DFT results

| Formula | Space group | Case | Method | Energy relative to the unstrained cell [meV/atom] | Mean in-plane stress, positive in tension [GPa] |
|---|---|---|---|---|---|
| NaInS2 | R-3m, no. 166 | under biaxial strain of +2% in the (0001) plane | PET-MAD-S 1.6 (machine-learned potential) | 6.627 | 2.466 |